First-principles data

According to r2SCAN+rVV10, the band of the Hf-O stretch of OH bonded to two Hf (mixed with the skeletal bend at Hf bonded to three Cl and two O; one mode per cell) at the reacting site after the step Hf-O-H* + HfCl4 → Hf-O-HfCl3* + HCl (earlier: HfCl4 binds at O-H and loses Cl as HCl, then H2O replaces the grafted group's Cl with OH, releasing HCl (three times)) on alpha-cristobalite SiO2 (101) surface carrying 4.9 × 10¹⁴ single silanols/cm² (1.6 nm² cell) (remark: the product may have lower forms) has a bond length averaged over the stretching bonds of 2.088 Å, a Cartesian IFC between the bonded atoms in the bond direction of 9.7 eV/Å² and a relative contribution of the named vibration to the band of 34 %.